We ran r²SCAN+rVV10 on the reaction Si-H* + B2H6 → Si-B2H5* + H2 (ligand exchange on a hydrogen-ended surface) on H-terminated Si(100)-(2×1) with one H per dimer atom (1.18 nm² cell) and found that its ZPE correction to the adsorption energy of the unreacted adsorbed state is 0.04 eV.
We ran r²SCAN+rVV10 on the reaction O-H* + SiMe3(OEt) → O-SiMe3* + EtOH (first ligand exchange) on hydroxylated HfO$_{2}$ (monoclinic) (-111), 2.3 terminal + 2.3 bridging OH/nm^2 (1.31 nm² cell) and found that its ZPE correction to the adsorption energy of the unreacted adsorbed state is 0.00 eV.
We ran r²SCAN+rVV10 on the etch step (*O)SiF3 + CH3F(g) → *OCH3 + SiF4(g) (CH3F breaking the last Si-O back bond; once the site has reacted with 2 HF) on OH-terminated SiO$_{2}$(101) (α-cristobalite, single silanols, 4.9 OH nm⁻²) (1.63 nm² cell) and found that its zero-point energy correction to the adsorption energy prior to reaction is 0.04 eV and its ZPE(separated products) − ZPE(separated reactants) is 0.03 eV.
We ran r²SCAN+rVV10 on the reaction O-AlMe2* + O → O-AlMe(CH2)* + OH (hydrogen abstraction by a radical; following O-H* + AlMe3 → O-AlMe2* + CH4; the grafted Al is bonded to one O and one OH of the surface) on hydroxylated α-Al$_{2}$O$_{3}$(0001) surface (15.3 bridging OH nm⁻²) (1.37 nm² cell) and found that its ZPE correction to the adsorption energy of the unreacted adsorbed state is -0.02 eV and its change in zero-point energy from the separated reactants to the separated products is -0.13 eV.
We ran r²SCAN+rVV10 on the reaction H(g) + SiH3* → SiH2* + H2(g) (abstraction by a radical) at a surface C atom on (000-1) surface of 4H-SiC with H adsorbed on the remaining sites (a neighbouring C bears H, 0.98 nm² cell) and found that its ZPE correction to the pre-reaction adsorption energy is 0.03 eV and its ZPE(separated products) − ZPE(separated reactants) is 0.01 eV.
When the reaction MoF6 → MoF5* + F* (dissociative adsorption) on bare TiN(100) (1.16 nm² cell) is calculated with r²SCAN+rVV10 (remark: its electronic state is in doubt), the ZPE correction to the adsorption energy of the unreacted adsorbed state is 0.00 eV.